At the optB88-vdW//rev-vdW-DF2 level, the reaction HiPr-amd* → iPr-amd* + H* on Al/Ni-terminated NiAl(110) (HiPr-amd: N,N'-diisopropylacetamidine, iPr-amd: N,N'-diisopropylacetamidinate) (remark: not checked against measurements) shows an energy of reaction with all species adsorbed separately of -0.17 eV.
At the optB88-vdW//rev-vdW-DF2 level, C–F bond cleavage in chemisorbed CF, leaving C and F adatoms on Rh(211) (remark: not checked against measurements) shows an energy of reaction with all species adsorbed separately of -0.57 eV.
At the rev-vdW-DF2 level, the reaction NH3* → NH2* + H* on Ru(0001) precovered with 1.3 dmbd per nm² (1.59 nm² cell, dmbd: 2,3-dimethylbutadiene) (remark: not checked against measurements) shows an energy of reaction with all species adsorbed separately of -0.21 eV.
According to rev-vdW-DF2, the reaction Pt(CH3)(CO)* → Pt(CH3)* + CO* on Si-terminated PtSi(011) (axes b < a < c) (remark: this method puts whole depositions too far uphill; a pose with a barely broken bond is lower) has an energy of reaction with all species adsorbed separately of 0.74 eV.
According to r2SCAN+rVV10//rev-vdW-DF2, the reaction BH3* + Cl* → BH2* + HCl* on Ir(111) (remark: not checked against measurements) has an energy of reaction with all species adsorbed separately of 1.33 eV.
According to RPBE//rev-vdW-DF2, AlCl4* dissociation to AlCl3* + Cl* on the RhAl(110) surface exposing both Al and Rh (remark: this method puts whole depositions too far uphill) has an energy of reaction with all species adsorbed separately of -0.29 eV.
At the RPBE//r2SCAN+rVV10 level, the reaction P (adatom) + Sb (top layer) → P (top layer) + Sb (adatom) (an adatom's exchange into the top layer) on clean GaSb (110) (1.58 nm² simulation cell) (remark: not checked against measurements) shows an energy of reaction of -0.22 eV.
According to r2SCAN+rVV10//rev-vdW-DF2, the formation of Mo(H2O)(NH)* from Mo(NH2)(OH)* on the Mo/N-terminated (001) surface of β-Mo2N (remark: this method puts whole depositions too far uphill; the program warned about an electronic state) has an energy of reaction with all species adsorbed separately of 1.59 eV.
At the r2SCAN+rVV10//rev-vdW-DF2 level, the formation of Al(N(CH3)2)* and CH3* from Al(N(CH3)2)(CH3)* on the Al3Ta(110) surface terminated by aluminum (remark: this method puts whole depositions too far uphill) shows an energy of reaction with all species adsorbed separately of 1.01 eV.
According to r2SCAN+rVV10//rev-vdW-DF2, the reaction cyclo[CH2CH2CH2CH2CH2CH]* → cyclo[CH2CH2CH2CH2CHCH]* + H* on Si-terminated hexagonal MoSi2(10-11) (remark: not checked against measurements) has an energy of reaction with all species adsorbed separately of -0.26 eV.
According to HSE06-D3(BJ)//r2SCAN+rVV10, the reaction N-H* + MoCl5 → N-MoCl4* + HCl at a full inhibitor layer of dichlorodimethylsilane (bound by SiMe2Cl2 + H* → SiC2H6Cl* + HCl; 2.6 per nm²) on non-crystalline Si3N4 with 4.3 surface NH2 and 4.3 surface NH per square nanometer (1.16 nm² periodic slab model) (remark: not checked against measurements; its edge-sharing tetrahedra may be unusually reactive; one patch of a glass that a learned potential made; the slab has a lower form) has a reaction energy including product desorption, relative to the separated reactants of -0.54 eV.
At the rev-vdW-DF2 level, the reaction Al(CH3)Cl2* → AlCl2* + CH3* on Al-terminated γ-TiAl(110) (remark: this method puts whole depositions too far uphill) shows an energy of reaction with all species adsorbed separately of 0.34 eV.
According to rev-vdW-DF2, the reaction CH2CH* + O* → CH2C* + OH* on the W(110) surface (remark: not checked against measurements) has an energy of reaction with all species adsorbed separately of 1.09 eV.
According to r2SCAN+rVV10//rev-vdW-DF2, breakdown of Al(CH2CHCH2)(C2H5)2 already adsorbed on Al/Ir-terminated IrAl(110) into Al(C2H5)2* and CH2CHCH2* (remark: this method puts whole depositions too far uphill) has an energy of reaction with all species adsorbed separately of -0.46 eV.
At the RPBE//rev-vdW-DF2 level, the surface reaction SiH3I(a) → SiH3(a) + I(a) on the Si termination of TiSi(210) (unit cell axes b < c < a) (remark: not checked against measurements) shows an energy of reaction with all species adsorbed separately of -0.06 eV.
At the r2SCAN+rVV10 level, the reaction Si-O + HCl → Si-Cl + H-O of one molecule with one Si-O bond in P2O5-SiO2 glass with an atomic ratio Si:P of 8:1 (model composition Si32P4O74) (minimum encountered when sampling such bonds) (remark: this method missed its lab check on reaction energies; the glass is a bond-switching model) shows a net reaction energy E_rxn (reference: molecule in vacuum and empty glass matrix, negative values favorable) of -0.27 eV.
At the RPBE//r2SCAN+rVV10 level, the etch step (*Ge)(*Si)SiCl2 → the surface without it + SiCl2(g) (SiCl2 leaving; once the site has reacted with 1 HCl) on Si0.5Ge0.5(100)-(2×1) with one Cl per dimer atom (in-plane supercell area: 1.22 nm2) (remark: r2SCAN+rVV10 missed its lab check on desorption; includes the strain of a crowded layer; one random arrangement of the alloy) shows a reaction energy including product desorption of 1.13 eV.
According to rev-vdW-DF2, the reaction dmap* + N2H4* → Hdmap* + NH2NH* on Cu(111) (Hdmap: 1-dimethylamino-2-propanol, dmap: 1-dimethylamino-2-propoxide) (remark: not checked against measurements) has an energy of reaction with all species adsorbed separately of 0.35 eV.
According to r2SCAN+rVV10//rev-vdW-DF2, cyclo[C(CHCH3)CHCHCHCH]* → CH3CHC(CH)CHCHCH* on the Si-terminated (111) slab of CoSi2 (remark: not checked against measurements) has an energy of reaction with all species adsorbed separately of 0.12 eV.
At the rev-vdW-DF2 level, the decomposition of surface-bound CH3NHCH to surface-bound CH3NHC and hydrogen adatom on Ni(111) (remark: not checked against measurements) shows an energy of reaction with all species adsorbed separately of -0.69 eV.
According to ωB97M-V//r2SCAN+rVV10, the reaction O-H* + benzaldehyde → O-(benzaldehyde·H)* on methylated a-SiO2 (SiOCH model) with 2.8 Si-CH3 and 1.4 OH per nm² (1.45 nm² periodic slab model) (remark: not checked against measurements; one patch of a glass that a learned potential made; the slab may have a lower form) has a ΔEr for forming the adsorbed products from the non-interacting reactants of -0.67 eV.
At the RPBE//r2SCAN+rVV10 level, the reaction Mo(MeCp)(CO)2(NO) → C8H6MoNO3* + H* (by C-H scission; Mo(MeCp)(CO)2(NO) = dicarbonyl(methylcyclopentadienyl)(nitrosyl)molybdenum) on bare Pt(111) (1.07 nm² cell) (remark: not checked against measurements; its electronic state is in doubt) shows a ΔEr for forming the adsorbed products from the non-interacting reactants of 0.04 eV.
At the r2SCAN on r2SCAN+rVV10 geometries level, the reaction Si-N + NH3 → Si-NH2 + H-N of one molecule with one Si-N bond in hydrogenated a-SiCN containing 21 atom % H (Si46N32C26H28 supercell) (minimum encountered when sampling such bonds) (remark: the same calculation in r2SCAN+rVV10 missed its lab check on reaction energies; the glass is a bond-switching model; this glass's gap and easiest reactions may be those of defects) shows a net reaction energy E_rxn (reference: molecule in vacuum and empty glass matrix, negative values favorable) of -0.89 eV.
According to RPBE//rev-vdW-DF2, the step from Si2H6* + Br* to SiH3SiH2* + HBr* on the C49-TiSi2(021) slab terminated by silicon (axes chosen so that b > c > a) (remark: not checked against measurements) has an energy of reaction with all species adsorbed separately of 0.51 eV.
According to rev-vdW-DF2, the reaction C2H6* → 2 CH3* on Ni-terminated δ-Ni2Si(100) (axes b < a < c) (remark: not checked against measurements) has an energy of reaction with all species adsorbed separately of 0.22 eV.
According to RPBE//r2SCAN+rVV10, the etch step (*Si)2(*SiH)SiH + H(g) → (*Si)(*SiH)SiH2 + *Si (H• breaking the Si-Si back bond; doped with P; P in place of a subsurface Si, two bonds from the site) on (100) silicon with a 2×1 dimer reconstruction and every dimer atom singly H-terminated (lateral cell size: 1.18 nm²) (remark: not checked against measurements; a state is metallic, and so sensitive to the k-mesh; for very heavy doping, and the dopant's effect is uncertain by about 0.1 eV) has a ΔE (separated reactants → product) of -1.77 eV.
According to optB88-vdW//rev-vdW-DF2, the reaction P2* → 2 P* on Al-terminated RuAl(100) (remark: not checked against measurements) has an energy of reaction with all species adsorbed separately of -1.07 eV.
According to optB88-vdW//rev-vdW-DF2, the decomposition of surface-bound NH3 to surface-bound NH2 and hydrogen adatom on Mo(110) (remark: not checked against measurements) has an energy of reaction with all species adsorbed separately of -0.82 eV.
At the rev-vdW-DF2 level, cleavage of hydrogen from surface-bound CH3OH, with CH2OH and H both staying adsorbed, on Al3Ti(110) terminated by aluminum (remark: not checked against measurements) shows an energy of reaction with all species adsorbed separately of 0.35 eV.
At the optB88-vdW//rev-vdW-DF2 level, Ti(NH2)Br* dissociation to Ti(NH)Br* + H* on the TiN(100) surface exposing both N and Ti (remark: this method puts whole depositions too far uphill) shows an energy of reaction with all species adsorbed separately of 0.58 eV.
According to optB88-vdW//rev-vdW-DF2, cleavage of hydrogen from surface-bound CH3C, with CH2C and H both staying adsorbed, on Mo5Si3(110) terminated by silicon (remark: not checked against measurements) has an energy of reaction with all species adsorbed separately of 0.05 eV.
According to optB88-vdW//r2SCAN+rVV10, the reaction O-H* + Hf(NMe2)4 → O-Hf(NMe2)3* + HNMe2 (Hf(NMe2)4 = tetrakis(dimethylamido)hafnium) at a full inhibitor layer of CF3COOH (bound by CF3COOH + OH* → C2O2F3* + H2O; 4.2 per nm²), less one molecule per cell, on amorphous HfO2 with 6.7 OH per nm² (1.19 nm² cell) (remark: not checked against measurements; one patch of a glass that a learned potential made) has a ΔEr for forming the adsorbed products from the non-interacting reactants of -1.38 eV and a reaction energy including product desorption, relative to the separated reactants of -0.92 eV.